transition-state theory on rev-vdW-DF2//r2SCAN+rVV10 gives the reaction Ru(tmm)(CO)3 → C7H5O3Ru* + H* (by C-H scission; Ru(tmm)(CO)3 = tricarbonyl(trimethylenemethane)ruthenium) at a full inhibitor layer of acetic acid (bound by AcOH → C2H3O* + O* + ½ H2; 3.9 per nm²), less one molecule per cell, on bare molybdenum(110) (1.54 nm² supercell, gas pressure 10 Pa) (remark: not checked against measurements; with estimated vibrations) a base-10 logarithm of the unimolecular rate constant from the adsorbed state in s⁻¹ at 250 °C of 4.0 and a log10 of the reaction probability per impingement at T = 250 °C of -10.4.
r2SCAN+rVV10 gives the reaction Hf(NMe2)4 → Hf(NMe2)3* + NMe2* (Hf(NMe2)4 = tetrakis(dimethylamido)hafnium) at a full inhibitor layer of isopropanol (bound by iPrOH → C3H7O* + ½ H2; 3.4 per nm²) on bare copper(111) (1.48 nm² supercell) (remark: not checked against measurements; the inhibitors move aside, over an unknown barrier) a final-state energy with products adsorbed, relative to reactants at infinite separation of 1.27 eV.
transition-state theory on rev-vdW-DF2//r2SCAN+rVV10 (no better than guessing on published processes) gives the initial uptake of bis(cyclopentadienyl)ruthenium with no inhibitor on bare TiC(100) surface versus an amorphous SiO2 surface with 4.1 OH per nm² (precursor gas at 10 Pa) (remark: this method missed its lab check on sticking probabilities; first steps on ideal surfaces, not a film's selectivity; one patch of a glass that a learned potential made; the slab has a lower form; this approach missed its lab check on selectivity) a decades of uptake selectivity, TiC(100) over SiO2, at 150 °C of 10.3, a decades of uptake selectivity, TiC(100) over SiO2, at 250 °C of 7.5 and a decades of uptake selectivity, TiC(100) over SiO2, at 350 °C of 4.9.
transition-state theory on optB88-vdW//r2SCAN+rVV10 gives the reaction Hf(NO3)4 → HfN4O12* (with its ring open) at a full inhibitor layer of butanethiol (bound by BuSH → C4H9S* + ½ H2; 5.7 per nm²), less one molecule per cell, on bare Ru(0001) (1.57 nm² cell, gas at 10 Pa) (remark: not checked against measurements; from a constrained structure, not a true saddle; the adsorbed precursor is ionized, so this holds only at about one per cell; the inhibitors move aside, over an unknown barrier; the top may be a constrained point on the way into the layer; with estimated vibrations) a base-10 logarithm of the unimolecular rate constant from the adsorbed state in s⁻¹ at 250 °C of 11.9.
transition-state theory on r2SCAN+rVV10 predicts that the reaction [C4H10O3P]* + Mo(PhEt)2 → [C4H10O3P]Mo(PhEt)* + PhEt (Mo(PhEt)2 = bis(ethylbenzene)molybdenum) at a full inhibitor layer of butylphosphonic acid (bound by BuPO3H2 + OH* → PC4H10O3* + H2O; 5.4 per nm²), less one molecule per cell, on amorphous Al2O3 with 7.2 OH per nm² (1.11 nm² cell, gas at 10 Pa) (remark: not checked against measurements; crowded by its periodic images; from a constrained structure, not a true saddle; one patch of a glass that a learned potential made; the products lie above the transition state; the reference layer relaxed to a lower form; the separated products may be too high; the slab has a lower form; with estimated vibrations) has a log10 of the site-normalised net rate (s⁻¹) at 150 °C, parallel reactions not considered of -21.9, a log10 of the site-normalised net rate (s⁻¹) at 250 °C, parallel reactions not considered of -18.1 and a log10 of the site-normalised net rate (s⁻¹) at 350 °C, parallel reactions not considered of -15.5.
transition-state theory on HSE06-D3(BJ)//r2SCAN+rVV10 predicts that the reaction MoO2(acac)2 → MoO2(acac)* + acac* (MoO2(acac)2 = bis(acetylacetonato)dioxomolybdenum) on hydroxylated monoclinic ZrO2(-111), with 4.5 bridging OH per nm² (1.33 nm² cell, gas at 10 Pa) (remark: r2SCAN+rVV10 missed its lab check on sticking probabilities; a lower path may exist; includes a rearrangement of the surface; the saddle may be that of another motion; with estimated vibrations) has a base-10 logarithm of the unimolecular rate constant from the adsorbed state in s⁻¹ at 250 °C of 6.2.
transition-state theory on r2SCAN+rVV10 predicts that tricarbonyl(2,3-dimethylbutadiene)ruthenium adsorbed on F-terminated TiN(111) (a full F monolayer on the sites of the next N layer) (0.93 nm² supercell, gas pressure 10 Pa) (remark: not checked against measurements) has a log10 of the equilibrium fractional coverage by the intact molecule at 250 °C, ignoring reactions of -9.0.
rev-vdW-DF2//r2SCAN+rVV10 gives the reaction O-H* + Hf(NMe2)4 → O-Hf(NMe2)3* + HNMe2 (Hf(NMe2)4 = tetrakis(dimethylamido)hafnium) at a full inhibitor layer of CF3C2H4SH (bound by CF3C2H4SH + OH* → C3H4SF3* + H2O; 3.3 per nm²) on a-HfO2 with an OH site density of 6.7 sites/nm² (1.19 nm² supercell) (remark: not checked against measurements; one patch of a glass that a learned potential made) a final-state energy with products adsorbed, relative to reactants at infinite separation of -0.11 eV.
transition-state theory on r2SCAN+rVV10 predicts that the reaction O-H* + Ti(NMe2)4 → O-Ti(NMe2)3* + HNMe2 (Ti(NMe2)4 = tetrakis(dimethylamido)titanium) on disordered RuO2 adlayer on Ru(0001) with surface OH coverage of 3.8 per nm² (model of native RuOx on Ru) (1.57 nm² supercell, gas pressure 10 Pa) (remark: this method missed its lab check on sticking probabilities; a structure isn't fully relaxed; includes a change of the surface's moments; includes a rearrangement of the surface; one patch of a glass that a learned potential made) has an Arrhenius activation energy Ea with the adsorbed state as initial state, T = 250 °C of 0.39 eV, a log10 of the prefactor of the reaction from the adsorbed state in s⁻¹ at 250 °C of 12.4 and a base-10 logarithm of the unimolecular rate constant from the adsorbed state in s⁻¹ at 250 °C of 8.6.
r2SCAN+rVV10 predicts that the reaction Ru(acac)2(CO)2 → RuC12H14O6* (in which the surface's Si-Si bond parts; Ru(acac)2(CO)2 = bis(acetylacetonato)dicarbonylruthenium) on Si(100)-(2×1), with one H on each dimer atom (2.36 nm² cell) (remark: not checked against measurements) has a final-state energy with products adsorbed, relative to reactants at infinite separation of -0.15 eV.
r2SCAN+rVV10 predicts that the reaction O-H* + MoO2Cl2 → O-MoO2Cl* + HCl at a full inhibitor layer of bis(dimethylamino)dimethylsilane (bound by SiMe2(NMe2)2 + H* → SiC4H12N* + C2H7N; 2.0 per nm²), less one molecule per cell, on a-MoO3 surface (4.1 OH nm⁻²) representing the native oxide of molybdenum (1.46 nm² supercell) (remark: one patch of a glass that a learned potential made) has a transition-state Bader charge of the reacting H atom of 0.49 e, a transition-state Bader charge of the reacting Mo atom of 2.57 e and a transition-state Bader charge of the reacting Cl atom of -0.48 e.
transition-state theory on r2SCAN+rVV10 gives the reaction [C6H5N]H* + Hf(NMe2)4 → [C6H5N]Hf(NMe2)3* + HNMe2 (Hf(NMe2)4 = tetrakis(dimethylamido)hafnium) at a full inhibitor layer of aniline (bound by aniline + OH* → C6H6N* + H2O; 3.3 per nm²) on hydroxylated hexagonal La2O3(0001), with 10.0 OH per nm² (1.20 nm² cell, gas at 10 Pa) (remark: not checked against measurements; a higher saddle may lie on the way; an unconfirmed saddle; other bonds change too; the slab has a lower form; the surface has many forms, and lower ones may exist; the true top may be higher; with estimated vibrations) a log10 of the site-normalised net rate (s⁻¹) at 150 °C, parallel reactions not considered of -18.4, a log10 of the site-normalised net rate (s⁻¹) at 250 °C, parallel reactions not considered of -16.2 and a log10 of the site-normalised net rate (s⁻¹) at 350 °C, parallel reactions not considered of -14.7.
transition-state theory on optB88-vdW//r2SCAN+rVV10 predicts that HfCl4 adsorbed on a full inhibitor layer of butanethiol (bound by BuSH → C4H9S* + ½ H2; 5.3 per nm²), less one molecule per cell, on W(110) with a (2×1) overlayer of 0.5 ML O in threefold hollow sites (1.70 nm² supercell) (remark: not checked against measurements; the adsorbed precursor has a lower state, perhaps behind a barrier; the reference layer relaxed to a lower form; with estimated vibrations) has an activation energy for molecular desorption from the Arrhenius equation at 250 °C of 0.55 eV, a log10(k_des/s⁻¹) for molecular desorption at 150 °C of 9.9, a log10(k_des/s⁻¹) for molecular desorption at 250 °C of 11.2 and a log10(k_des/s⁻¹) for molecular desorption at 350 °C of 12.0.
optB88-vdW//r2SCAN+rVV10 predicts that the reaction HfCpCl3 → C5H4Cl3Hf* + H* (by C-H scission, on the surface's metal atoms; HfCpCl3 = trichloro(cyclopentadienyl)hafnium) on bare cubic TaN(100), distorted (1.54 nm² cell) (remark: r2SCAN+rVV10 missed its lab check on barriers; a structure isn't fully relaxed; its electronic state is in doubt; the ideal slab's distortion is peculiar to this cell) has a transition-state energy relative to the separated reactants of -2.12 eV.
transition-state theory on optB88-vdW//r2SCAN+rVV10 predicts that the reaction O-H* + HfCl4 → O-HfCl3* + HCl at a full inhibitor layer of (dimethylamino)trimethylsilane (bound by SiMe3(NMe2) + H* → SiC3H9* + C2H7N; 2.5 per nm²), less one molecule per cell, on α-cristobalite SiO2(101) surface with a single-silanol density of 4.9 nm⁻² (1.63 nm² supercell, gas pressure 10 Pa) (remark: not checked against measurements; from a constrained structure, not a true saddle; with estimated vibrations) has an Arrhenius activation energy Ea with the adsorbed state as initial state, T = 250 °C of 0.62 eV, a base-10 logarithm of the unimolecular rate constant from the adsorbed state in s⁻¹ at 250 °C of 7.1 and a log10 of the reaction probability per impingement at T = 250 °C of -0.1.
HSE06-D3(BJ)//r2SCAN+rVV10 predicts that the reaction Ru(EtCp)* + H2 → RuH* + EtCpH on AlN(0001), with NH2 on three in four of the top Al atoms and NH3 on the rest, carrying the product of N-H* + Ru(EtCp)(dmpd) → N-Ru(EtCp)* + Hdmpd (1.00 nm² supercell) (remark: not checked against measurements; a structure isn't fully relaxed; the polar slab has an unscreened field; the precursor's own reaction is doubtful) has a ΔEr for non-interacting reactants going to non-interacting products of 2.81 eV and an E_des of the gaseous product of 1.93 eV.